DFT results

formula; space group; functional; remark; average DOS within approximately ±0.2 eV of the Fermi level [states/eV per atom]
SrCd2Sb2; P-3m1; AM05; doubtful; 0.022